[r2SCAN] Ba₄Se₂STe in Pmmm: ΔE_f = -2.3 eV per atom
[r2SCAN] Al₅As₃Sb₂ in Imm2: ΔE_f = -0.5 eV per atom
[RPA@PBEsol] NaFeSe₂ in I4̄m2 (remark: not the ground state; doubtful: it includes the strain energy of another functional's geometry): ΔE_f = -0.4 eV per atom
[SCAN] B₃As₂Sb in P3m1: ΔE_f = 0.1 eV per atom